At the PBEsol level, S at the P position (S_P) in Al4PAs2Sb (Pmm2) (site fraction 1/4) (remark: doubtful) shows a net spin magnetisation per cell of 0.315 Bohr magnetons and a maximum local spin moment of 0.008 Bohr magnetons.

According to PBE, Cu at the Co position (Cu_Co) in lithium cobalt chloride Li2CoCl4 (Cmmm) (site fraction 1/4) has a net spin magnetisation per cell of 10 Bohr magnetons and a maximum local spin moment of 2.520 Bohr magnetons.

At the PBEsol level, W at the Nb position (W_Nb) in tetragonal spinel LiZnNbO4 (site fraction 1/4) (remark: doubtful) shows a net spin magnetisation per cell of 0.313 Bohr magnetons and a maximum local spin moment of 0.167 Bohr magnetons.

At the PBE+D3(BJ) level, Sn substituting for Bi (site 3 of 3) in Bi3SbSe2Te4 (Cm) (1 in 9) (remark: doubtful: the moment doesn't fit the electron count, so bands are partly filled on this k-mesh) shows a net spin magnetisation per cell of 0.545 Bohr magnetons and a maximum local spin moment of 0.067 Bohr magnetons.

At the PBE level, a neutral Ga vacancy defect (Vac_Ga) in calcite-type GaBO3 (supercell of 40 atoms) shows a net spin magnetisation per cell of 3 Bohr magnetons and a maximum local spin moment of 0.268 Bohr magnetons.

According to PBE, Pb at the In position (Pb_In) in InAlAsSb (P3m1) (site fraction 1/9) (remark: doubtful) has a net spin magnetisation per cell of 0.004 Bohr magnetons and a maximum local spin moment of 0.000 Bohr magnetons.

At the PBE level, S at the Br position (S_Br) in PbFCl-type SrFBr (site fraction 1/8) shows a net spin magnetisation per cell of 1 Bohr magnetons and a maximum local spin moment of 0.436 Bohr magnetons.

According to PBE, N at the O position (N_O) in monoclinic NaOH (site fraction 1/8) has a net spin magnetisation per cell of 1 Bohr magnetons and a maximum local spin moment of 0.790 Bohr magnetons.

At the PBEsol level, a neutral C vacancy defect (Vac_C) in Si2CO6 (C2) (supercell of 36 atoms) shows a net spin magnetisation per cell of 4 Bohr magnetons and a maximum local spin moment of 0.738 Bohr magnetons.

At the AM05 level, a neutral Al vacancy defect (Vac_Al) in indium aluminum nitride In2AlN3 (Cmc2_1) (supercell of 24 atoms) (remark: doubtful: the moment doesn't fit the electron count, so bands are partly filled on this k-mesh) shows a net spin magnetisation per cell of 2.648 Bohr magnetons and a maximum local spin moment of 0.453 Bohr magnetons.

According to LDA, a neutral N vacancy defect (Vac_N) in wurtzite AlN (supercell of 48 atoms) has a net spin magnetisation per cell of 1 Bohr magnetons and a maximum local spin moment of 0.409 Bohr magnetons.

At the HSE06 level, a neutral Ga vacancy defect (Vac_Ga) (next to 3 As and 1 P) in In3Ga2P3As2 (Cm) (supercell of 30 atoms) (remark: doubtful: the k-mesh, or the interpolation on it, may be too coarse) shows a net spin magnetisation per cell of 0.009 Bohr magnetons and a maximum local spin moment of 0.058 Bohr magnetons.

At the HSE06 level, a neutral C vacancy defect (Vac_C) (next to 4 Ge) in ordered Ge0.5Si0.5C (P3m1) (supercell of 32 atoms) (remark: doubtful) shows a net spin magnetisation per cell of 0.500 Bohr magnetons and a maximum local spin moment of 0.144 Bohr magnetons.

According to mBJ, Al substituting for Ge in GeSi5 (P-3m1) (1 in 8) (remark: doubtful) has a net spin magnetisation per cell of 0.378 Bohr magnetons and a maximum local spin moment of 0.029 Bohr magnetons.

According to r²SCAN+D4, a neutral Cd vacancy defect (Vac_Cd) (next to 4 S) in ordered CdS0.75Se0.25 (Pmm2) (supercell of 32 atoms) (remark: doubtful: the moment doesn't fit the electron count, so bands are partly filled on this k-mesh) has a net spin magnetisation per cell of 0.889 Bohr magnetons and a maximum local spin moment of 0.144 Bohr magnetons.

According to HSEsol, As at the Se position (As_Se) (site 2 of 4) in WSSe (P3m1) (site fraction 1/12) (remark: doubtful) has a net spin magnetisation per cell of 0.500 Bohr magnetons and a maximum local spin moment of 0.089 Bohr magnetons.

According to PBEsol, Fe substituting for In (next to 1 As and 3 P) in CuPt-ordered In2PAs (R3m) (1 in 14) (remark: doubtful: the moment doesn't fit the electron count, so bands are partly filled on this k-mesh) has a net spin magnetisation per cell of 4.25 Bohr magnetons and a maximum local spin moment of 3.062 Bohr magnetons.

At the BLYP level, Bi at the Te position (Bi_Te) (site 2 of 2) in Pb4SnSe3Te2 (Cm) (site fraction 1/6) (remark: doubtful: the moment doesn't fit the electron count, so bands are partly filled on this k-mesh) shows a net spin magnetisation per cell of 0.567 Bohr magnetons and a maximum local spin moment of 0.092 Bohr magnetons.

According to WC, a neutral P vacancy defect (Vac_P) (site 2 of 2) in Li8P2BrCl (P2/m) (supercell of 24 atoms) (remark: doubtful) has a net spin magnetisation per cell of 0.185 Bohr magnetons and a maximum local spin moment of 0.005 Bohr magnetons.

At the PBE level, N at the O position (N_O) in argutite (GeO2) (site fraction 1/16) shows a net spin magnetisation per cell of 1 Bohr magnetons.

At the PBE level, B at the C position (B_C) (site 1 of 6) in TiSi5C6 (P3m1) (5.56% B-doped) (remark: doubtful: the moment doesn't fit the electron count, so bands are partly filled on this k-mesh) shows a net spin magnetisation per cell of 0.840 Bohr magnetons and a maximum local spin moment of 0.091 Bohr magnetons.

According to r²SCAN, In substituting for Si (site 1 of 5) in Si5GeN8 (Pm) (1 in 10) has a net spin magnetisation per cell of 0.998 Bohr magnetons and a maximum local spin moment of 0.235 Bohr magnetons.

According to PBEsol, Cd at the In position (Cd_In) in indium aluminum oxide InAlO3 (R32) (site fraction 1/8) has a net spin magnetisation per cell of 0.999 Bohr magnetons and a maximum local spin moment of 0.093 Bohr magnetons.

At the PW91 level, a neutral Sc vacancy defect (Vac_Sc) (site 1 of 2) in ordered Sc0.75Al0.25N (R-3m) (supercell of 32 atoms) (remark: doubtful: the moment doesn't fit the electron count, so bands are partly filled on this k-mesh) shows a net spin magnetisation per cell of 1.152 Bohr magnetons and a maximum local spin moment of 0.180 Bohr magnetons.